DFT results

bixbyite In2O3, Fe incorporated on the In sublattice, charge 0, spin 5/2, on the In site with 6 O at a mean 2.19 Å, about C2 symmetry, nucleus: In with 6 O at 2.17 to 2.21 Å, 3.8 Å from the atom with the most spin, mean of 2 alike; DFT-HSE06 (remark: the isotropic part lacks core polarization); smallest-magnitude principal component of the indium-115 hyperfine interaction: 2.33 MHz; intermediate-magnitude principal value of the ¹¹⁵In hyperfine tensor: 2.50 MHz; largest-magnitude principal value of the ¹¹⁵In hyperfine tensor: 4.29 MHz